- a-In-Ga-O (cation ratio In:Ga = 1:2), Ga atom (neighbours O at 1.85, 1.85, 1.85 and 1.87 Å; nearest metal Ga at 2.94 Å; 2.57 Å from the defect) at an O vacancy (charge +2; the missing O was bonded to 3 Ga; nearest metals Ga at 2.2 Å, Ga at 2.6 Å, Ga at 2.6 Å, Ga at 3.1 Å and Ga at 3.2 Å): r2SCAN meta-GGA (remark: not checked against measurements; a learned potential made the glass; includes a lasting rearrangement of the glass; without the cell's charged background, about 0.2 eV higher per unit of positive charge; with the core hole its sign may differ) initial-state Ga 1s core-level binding energy shift relative to the Ga average in the defect-free film 0.51 eV, initial-state Ga 1s core-level binding energy shift relative to the same atom in the defect-free structure 0.45 eV
- a-Ga-Zn-O (cation ratio Ga:Zn = 1:1), Ga atom (bonded to 4 O; 2.98 Å from the defect) at an O vacancy holding two H (charge +2; as one H on metal and a hydroxyl; the missing O was bonded to 2 Ga and 1 Zn; nearest metals Ga at 1.9 Å, Ga at 1.9 Å, Ga at 3.5 Å, Zn at 3.8 Å and Ga at 3.8 Å): r2SCAN meta-GGA (remark: not checked against measurements; a learned potential made the glass; includes a lasting rearrangement of the glass; without the cell's charged background, about 0.2 eV higher per unit of positive charge; with the core hole its sign may differ) initial-state Ga 1s core-level binding energy shift relative to the Ga average in the defect-free film 0.09 eV, initial-state Ga 1s core-level binding energy shift relative to the same atom in the defect-free structure 0.31 eV